The (001) surface of FeB-type TiSi [Pnma] (7.4 Å film) was studied in PBEsol, where its surface energy per unit area equals 2.7 J/m2.

Within PBE, the (11-20) surface of InAlSb2 [P3m1] (6.8 Å film) is found to have an electron affinity (EA) of 4.4 eV.